Computed values

According to DFT-PBE, a sheet of Ga2SeS has a lattice constant a of 3.731 Å, a lattice constant b of 6.445 Å and a height between the outermost atoms of 4.933 Å.